Formula & Space group & System & Theory & Density of states within about 0.2 eV of the Fermi energy [states/eV per atom] & E(ε) − E(0) [meV per atom] & Mean in-plane normal stress in the tension-positive convention [GPa] \\
\hline
WCo3Si5 & I-4m2 & -0.8% biaxial strain in the (001) plane & GGA-PBEsol & 0.275 & 1.543 & -2.425 \\